DFT results

formula  space group  system  functional  result
EuNi9Sn2  P4/mbm, tetragonal  -  PBE+U  lattice constant a 8.227 Å; c 4.925 Å
MgCd2ZnS4  P3m1, trigonal  +1.6% axial strain in the [11-20] direction  DFT (PBE)  calculated band gap 1.4 eV
2H-SiC  P63mc  started as wurtzite  DFT (r2SCAN)  total-energy difference E − E_R3m 3.31 meV per atom
Na2SeO  P31m, trigonal  -  SevenNet-0 (machine-learned potential)  formation energy -1.0 eV/atom